Calculated properties

crystal, symmetry, system, theory, computed bandgap [eV], lab value
Mg1 O3 Sn1, No. 155, -, PBE+D3(BJ), 1.98, "Mg1 O3 Sn1 (phase not stated): optical gap 3.38 eV (film, direct allowed, spray-deposited from 1:1 Mg:Sn solution, annealed at 500 C, Tauc plot)"
ordered ZrS0.5SeTe0.5, No. 6, "two-dimensional structure, 2-layer-thick film", SCAN, 0.00, -